Within HSE06 on r²SCAN geometries, an O atom (bonded to 2 In and 1 Zn; 3.72 Å from the defect) at an O vacancy holding one H (charge +1; as H on metal; the missing O was bonded to 2 In and 1 Ga; nearest metals Ga at 1.9 Å, In at 2.0 Å, In at 2.4 Å, Ga at 3.3 Å and Zn at 3.4 Å) in amorphous InGaZnO4 (cooled at 3 K/ps) (remark: such values missed their lab check; a learned potential made the glass) is found to have a nuclear quadrupole coupling constant C_Q of ¹⁷O of 4.85 MHz.